When ordered CuAl<sub>0.5</sub>Ga<sub>0.5</sub>O<sub>2</sub> (space group P-3m1) (1:1 superlattice) is calculated with DFT-PBEsol, the mean electronic relative permittivity is 5.787, the mean lattice thermal conductivity at 300 K is 35.29 W/(m K), the lattice thermal conductivity across the c axis at 300 K is 29.80 W/(m K), the mean lattice thermal conductivity at 300 K with a single isotope of each element is 35.84 W/(m K) and the long-wavelength refractive index (mean over directions) is 2.406.
When ordered MgTe<sub>0.25</sub>S<sub>0.75</sub> (space group P-43m) is calculated with DFT-PBEsol, the mean electronic relative permittivity is 4.578, the mean lattice thermal conductivity at 300 K is 10.50 W/(m K), the mean lattice thermal conductivity at 300 K with a single isotope of each element is 10.94 W/(m K), the long-wavelength refractive index (mean over directions) is 2.140 and the birefringence (extraordinary less ordinary index) is 0.000.
We ran DFT-PBEsol on ordered Mg<sub>0.5</sub>Zn<sub>0.5</sub>Se<sub>0.5</sub>Te<sub>0.5</sub> (space group Cc) and found that its mean electronic relative permittivity is 6.603 and its long-wavelength refractive index (mean over directions) is 2.570.
When ZrBa<sub>2</sub>Li<sub>2</sub>Se<sub>4</sub>S (space group Cm) is calculated with DFT-r2SCAN, the mean electronic relative permittivity is 5.896 and the long-wavelength refractive index (mean over directions) is 2.428.
We ran PBEsol+U on PbTi<sub>2</sub>Sr<sub>3</sub>O<sub>9</sub> (space group P-3m1) and found that its mean electronic relative permittivity is 5.512, its long-wavelength refractive index (mean over directions) is 2.348 and its birefringence (extraordinary less ordinary index) is -0.006.
When AlCdCuS<sub>3</sub> (space group Cm) is calculated with DFT-PBEsol (remark: doubtful), the mean electronic relative permittivity is 7.116 and the long-wavelength refractive index (mean over directions) is 2.667.
When Al<sub>2</sub>CaSe<sub>4</sub> (space group I-4) is calculated with DFT (LDA), the mean electronic relative permittivity is 5.684, the long-wavelength refractive index (mean over directions) is 2.384 and the birefringence (extraordinary less ordinary index) is -0.068.
When TiRaO<sub>3</sub> (space group Pm-3m) is calculated with DFT-PBEsol, the mean electronic relative permittivity is 6.935, the long-wavelength refractive index (mean over directions) is 2.633 and the birefringence (extraordinary less ordinary index) is 0.000.